Calculated properties

formula  space group  case  expt.  method  remark  result
trigonal HfSnS4  P-3m1  +0.8% uniaxial strain along [11-20]  -  r²SCAN  -  hole effective mass (harmonic mean over directions) 0.916 m0
B1 MgO  -  -  -  PBEsol+D3  -  hole effective mass (harmonic mean over directions) 0.847 m0
NaCrSe2  C2/m  at 3 GPa  NaCrSe2 (R-3m) at ambient pressure: ordered moment 2.36 μB (for Cr, powder neutron diffraction)  mBJ  not the ground state  hole effective mass (harmonic mean over directions) 0.529 m0; largest on-site spin moment 2.744 μ_B
tetragonal Zn2NCl  P-4m2  -  -  GGA-PBEsol  doubtful: the gap is so narrow that the bands may be inverted  hole effective mass (harmonic mean over directions) 1.429 m0
orthorhombic KAlTi2O6  Pmm2  -  -  r²SCAN  doubtful  hole effective mass (harmonic mean over directions) 2.696 m0
rhombohedral GaP  R-3m  at 12 GPa  GaP (cubic, F-43m) at ambient pressure: hole mass 0.6 m_e  PBEsol+D3  -  hole effective mass (harmonic mean over directions) 0.249 m0
cubic Li5BiO  F-43m  -  -  r2SCAN+D4  -  hole effective mass (harmonic mean over directions) 0.171 m0
perovskite YGaO3  Pnma  -  -  GGA-PBEsol  -  hole effective mass (harmonic mean over directions) 1.131 m0; modulus of rigidity (Hill average) 86.64 GPa; VRH Young's modulus 225.9 GPa; Poisson's ratio (Voigt–Reuss–Hill average) 0.304; longitudinal wave speed cL in a polycrystal 7.000 km/s
orthorhombic Y2ZrO5  Pnma  +3% uniaxial strain along [001], other dimensions held  -  GGA-PBEsol  doubtful  hole effective mass (harmonic mean over directions) 5.601 m0
tetragonal GaAl6Sb7  I-4m2  +0.5% biaxial strain in the (001) plane  -  GGA-PBEsol  -  hole effective mass (harmonic mean over directions) 0.150 m0; strain energy 0.359 meV atom⁻¹; ⟨σ∥⟩ (tension positive) 0.397 GPa
tetragonal ordered Cd0.2Zn0.8Se  I-4m2  -1% biaxial strain in the (100) plane  -  PBE+D3  -  hole effective mass (harmonic mean over directions) 0.221 m0; strain energy 1.635 meV atom⁻¹; ⟨σ∥⟩ (tension positive) -1.130 GPa
KLiHI  P4mm  -  -  PBE+D3(BJ)  doubtful  hole effective mass (harmonic mean over directions) 0.628 m0
trigonal InGa3Se3S  P3m1  -  -  DFT-LDA  -  hole effective mass (harmonic mean over directions) 0.181 m0
wurtzite MgTe  -  +1% uniaxial strain along [1-100]  -  r2SCAN+rVV10  -  hole effective mass (harmonic mean over directions) 0.500 m0; strain energy 0.375 meV atom⁻¹; uniaxial normal stress (compression negative) 0.369 GPa
half-Heusler HfPtGe  -  -  -  GGA-PBEsol  -  hole effective mass (harmonic mean over directions) 0.335 m0; modulus of rigidity (Hill average) 65.71 GPa; VRH Young's modulus 174.0 GPa; single-crystal elastic constant C11 227.2 GPa; single-crystal elastic constant C12 134.1 GPa
monoclinic ScGa2In3N6  Cm  -  -  GGA-PBEsol  doubtful  hole effective mass (harmonic mean over directions) 0.333 m0
trigonal Al4PAsSb2  P3m1  -  -  GGA-PBEsol  doubtful: the gap is so narrow that the bands may be inverted  hole effective mass (harmonic mean over directions) 0.259 m0
orthorhombic ordered Sb2S1.5Se1.5  Pmc21  +1.2% uniaxial strain along [001]  -  PBE+D3(BJ)  -  hole effective mass (harmonic mean over directions) 0.578 m0; strain energy 0.366 meV atom⁻¹; uniaxial normal stress (compression negative) 0.418 GPa
cubic LiTlCl3  Fm-3m  -  -  GGA-PBEsol  -  hole effective mass (harmonic mean over directions) 0.509 m0
tetragonal Pb2SiO4  I4/mmm  -  -  r²SCAN  -  hole effective mass (harmonic mean over directions) 0.866 m0
tetragonal CaNb2O6  P42/mnm  -  -  GGA-PBE  -  hole effective mass (harmonic mean over directions) 2.451 m0
rhombohedral ordered Sn0.2Si0.8C  R3m  +2.25% shear strain between [1-100] and [0001]  -  GGA-PBE  -  hole effective mass (harmonic mean over directions) 0.614 m0; strain energy 2.283 meV atom⁻¹; shear stress 2.806 GPa
cubic ordered ZnTe0.25Se0.75  P-43m  -  -  PBEsol+D3  -  hole effective mass (harmonic mean over directions) 0.219 m0; modulus of rigidity (Hill average) 22.36 GPa; VRH Young's modulus 60.51 GPa; single-crystal elastic constant C11 87.07 GPa; single-crystal elastic constant C12 59.48 GPa
tetragonal BaMoS4  I41/a  -  -  TPSS  -  hole effective mass (harmonic mean over directions) 1.271 m0
rhombohedral YIn4N5  R-3m  -  -  r²SCAN  doubtful  hole effective mass (harmonic mean over directions) 0.438 m0
monoclinic Mg4ZnCdO6  Pm  +0.5% biaxial strain in the (001) plane  -  GGA-PBEsol  doubtful  hole effective mass (harmonic mean over directions) 1.574 m0
triclinic CaCd2ZnO4  P1  -  -  mBJ  doubtful  hole effective mass (harmonic mean over directions) 1.275 m0
orthorhombic LaGe2NbO6  Amm2  -  -  r²SCAN  doubtful  hole effective mass (harmonic mean over directions) 1.270 m0
monoclinic ordered Si0.25Ge0.75O2  C2  +1% uniaxial strain along [010]  -  r²SCAN  -  hole effective mass (harmonic mean over directions) 2.715 m0; strain energy 0.070 meV atom⁻¹; uniaxial normal stress (compression negative) 0.413 GPa
Mg3Pb3S4Se2  Cm  -  -  GGA-PBEsol  -  hole effective mass (harmonic mean over directions) 0.543 m0
orthorhombic tridymite (SiO2)  C2221  +0.5% uniaxial strain along [100]  -  GGA-PBE  doubtful  hole effective mass (harmonic mean over directions) 2.364 m0
trigonal CdZn2S2Se  P3m1  -  -  PBEsol+D3(BJ)  -  hole effective mass (harmonic mean over directions) 0.282 m0